Computed values

Task: estimate the PBE result for RbGeBr2I in P4/mmm.
Answer: hole effective mass (harmonic mean over directions) 0.060 m₀